Simulation summary

cotunnite-type MgH2 by PBEsol => shear modulus (Hill average) 33.30 GPa, Young's modulus (Hill average) 85.56 GPa, Poisson's ratio (Hill average) 0.285, longitudinal speed of sound in a polycrystal 7.836 km/s, transverse speed of sound in a polycrystal 4.300 km/s
MgRu2CoC (P4/mmm) by SevenNet-l3i5 (machine-learned potential) => shear modulus (Hill average) 62.45 GPa, Young's modulus (Hill average) 171.4 GPa, elastic constant C11 366.5 GPa, elastic constant C12 145.0 GPa, elastic constant C13 167.9 GPa, elastic constant C33 323.1 GPa
AsNO (Cc) by PBEsol => shear modulus (Hill average) 24.79 GPa, Young's modulus (Hill average) 61.35 GPa, Poisson's ratio (Hill average) 0.237, longitudinal speed of sound in a polycrystal 4.333 km/s, transverse speed of sound in a polycrystal 2.543 km/s
ZnBi2Te (R3m) by rev-vdW-DF2 => shear modulus (Hill average) 13.46 GPa, Young's modulus (Hill average) 35.14 GPa, elastic constant C11 58.94 GPa, elastic constant C12 25.39 GPa, elastic constant C13 18.13 GPa, elastic constant C33 38.48 GPa
Ir2Co4PtGeSi4 (I4mm) by MACE-MPA-0 (machine-learned potential) => shear modulus (Hill average) 59.25 GPa, Young's modulus (Hill average) 162.9 GPa, elastic constant C11 333.7 GPa, elastic constant C12 155.2 GPa, elastic constant C13 168.6 GPa, elastic constant C33 291.7 GPa
CaLaFe4Ge4 (P4/mmm) by MACE-MPA-0 (machine-learned potential) (remark: doubtful: it relaxed to a cell whose proportions differ from the given one's by over 8%) => shear modulus (Hill average) 33.28 GPa, Young's modulus (Hill average) 86.89 GPa, elastic constant C11 118.2 GPa, elastic constant C12 44.16 GPa, elastic constant C13 64.23 GPa, elastic constant C33 89.44 GPa
Fr4CaP2 (R-3m) by PET-MAD-S 1.6 (machine-learned potential) => shear modulus (Hill average) 4.81 GPa, Young's modulus (Hill average) 12.97 GPa, elastic constant C11 24.95 GPa, elastic constant C12 11.05 GPa, elastic constant C13 6.44 GPa, elastic constant C33 31.02 GPa
CsRbCa2Bi2 (P4mm) by PBEsol => shear modulus (Hill average) 8.95 GPa, Young's modulus (Hill average) 22.89 GPa, elastic constant C11 35.14 GPa, elastic constant C12 5.45 GPa, elastic constant C13 11.88 GPa
Rb3ClBr2 (P-3m1) by LDA => shear modulus (Hill average) 8.77 GPa, Young's modulus (Hill average) 22.92 GPa, elastic constant C11 31.76 GPa, elastic constant C12 11.31 GPa, elastic constant C13 16.80 GPa
Mg4SnS2Se3 (R-3m) by PET-OMat-S (machine-learned potential) => shear modulus (Hill average) 35.87 GPa, Young's modulus (Hill average) 90.14 GPa, elastic constant C11 106.2 GPa, elastic constant C12 38.52 GPa, elastic constant C13 39.37 GPa, elastic constant C33 108.4 GPa
BaMoV2O8 (P-3m1) by r2SCAN => shear modulus (Hill average) 27.45 GPa, Young's modulus (Hill average) 72.89 GPa, elastic constant C11 135.3 GPa, elastic constant C12 77.64 GPa, elastic constant C13 37.55 GPa, elastic constant C33 89.73 GPa
CdSiO3 (R-3), cell parameters taken from ZnSiO3 by PBEsol => shear modulus (Hill average) 90.97 GPa, Young's modulus (Hill average) 249.8 GPa, elastic constant C11 562.4 GPa, elastic constant C12 295.8 GPa, elastic constant C13 251.7 GPa
LiAg2VS3Se (Cm) by PET-OMAD-S (machine-learned potential) => shear modulus (Hill average) 8.04 GPa, Young's modulus (Hill average) 21.12 GPa, Poisson's ratio (Hill average) 0.314, longitudinal speed of sound in a polycrystal 2.860 km/s, transverse speed of sound in a polycrystal 1.490 km/s, elastic Debye temperature 168.2 K
CoPd4NiSn2 (Amm2) by MACE-MPA-0 (machine-learned potential) => shear modulus (Hill average) 40.75 GPa, Young's modulus (Hill average) 111.4 GPa, Poisson's ratio (Hill average) 0.367, longitudinal speed of sound in a polycrystal 4.297 km/s, transverse speed of sound in a polycrystal 1.971 km/s, elastic Debye temperature 265.5 K
Ba2AlAgO4 (P4/mmm) by r2SCAN => shear modulus (Hill average) 43.55 GPa, Young's modulus (Hill average) 114.4 GPa, elastic constant C11 156.5 GPa, elastic constant C12 86.32 GPa, elastic constant C13 68.45 GPa
NaSe (Cmce) by r2SCAN (remark: doubtful: it relaxed to a cell whose proportions differ from the given one's by over 8%) => shear modulus (Hill average) 9.04 GPa, Young's modulus (Hill average) 23.55 GPa, Poisson's ratio (Hill average) 0.303, longitudinal speed of sound in a polycrystal 3.060 km/s, transverse speed of sound in a polycrystal 1.626 km/s
InGaSSe (P3m1) by rev-vdW-DF2 => shear modulus (Hill average) 16.53 GPa, Young's modulus (Hill average) 41.56 GPa, elastic constant C11 77.65 GPa, elastic constant C12 20.95 GPa, elastic constant C13 13.58 GPa
CdHg3S4 (P-43m), on the lattice of MgHg3S4 by r2SCAN => shear modulus (Hill average) 13.38 GPa, Young's modulus (Hill average) 37.65 GPa, elastic constant C11 76.90 GPa, elastic constant C12 62.89 GPa, elastic constant C44 20.60 GPa
Sr2TeCl2 (P-3m1) by r2SCAN+D3(BJ) => shear modulus (Hill average) 18.32 GPa, Young's modulus (Hill average) 47.31 GPa, elastic constant C11 57.83 GPa, elastic constant C12 27.49 GPa, elastic constant C13 29.31 GPa
BaSiF6 (Fm-3m) by PET-MAD-S 1.6 (machine-learned potential) => shear modulus (Hill average) 11.68 GPa, Young's modulus (Hill average) 32.63 GPa, elastic constant C11 118.4 GPa, elastic constant C12 20.01 GPa, elastic constant C44 1.65 GPa, Poisson's ratio (Hill average) 0.397
Cd2SeTe (R3m), cell parameters taken from Hg2SeTe by Stillinger-Weber (force field) => shear modulus (Hill average) 24.19 GPa, Young's modulus (Hill average) 61.96 GPa, elastic constant C11 81.17 GPa, elastic constant C12 30.98 GPa, elastic constant C13 28.38 GPa, elastic constant C33 85.45 GPa
Fe3Co3Pd4 (P3m1) by MACE-MPA-0 (machine-learned potential) => shear modulus (Hill average) 47.36 GPa, Young's modulus (Hill average) 128.7 GPa, elastic constant C11 230.3 GPa, elastic constant C12 134.7 GPa, elastic constant C13 96.57 GPa, elastic constant C33 253.4 GPa
Pb2ZrTiO6 (Pmm2) by MACE-MPA-0 (machine-learned potential) (remark: doubtful: it relaxed to a cell whose proportions differ from the given one's by over 8%) => shear modulus (Hill average) 24.03 GPa, Young's modulus (Hill average) 64.03 GPa, Poisson's ratio (Hill average) 0.332, longitudinal speed of sound in a polycrystal 3.614 km/s, transverse speed of sound in a polycrystal 1.812 km/s, elastic Debye temperature 246.8 K; vs lab value: PbZr0.5Ti0.5O3 (alloy): shear modulus 30 GPa (ceramic, sample possibly porous)
AuSbAs (P213), on the lattice of AuBiAs by PET-OMAD-S (machine-learned potential) => shear modulus (Hill average) 25.03 GPa, Young's modulus (Hill average) 67.01 GPa, elastic constant C11 108.1 GPa, elastic constant C12 49.57 GPa, elastic constant C44 22.55 GPa, Poisson's ratio (Hill average) 0.338